Crystal & Symmetry & Theory & Resistivity times mean free path along worst axis [×10⁻¹⁶ Ω m²] \\
\hline
NbVCoPt & Pmmm & r²SCAN & 13.2 \\